Simulation summary

## rutile TiO2 supercell (16 formula units) with 2 Al and 1 Mo substituting for Ti atoms, lowest-energy configuration in the search, zero-stress geometry, symmetry Cm, a ≤ b along the parent rutile axes
r²SCAN+rVV10 results
remark: not checked against measurements
a: 4.572 Å
b: 4.572 Å
lattice parameter c: 2.936 Å
formula-unit volume: 30.69 Å^3
maximum lattice angle deviation from 90°: 0.4 deg